Computed values

| Crystal | Space group | Functional | Hole mass (harmonic mean over directions) [m_e] | Energy relative to the P3m1 order [meV/atom] |
|---|---|---|---|---|
| Al$_{4}$SeS$_{3}$ | #187 | PBE+D3(BJ) | 0.567 | -0.054 |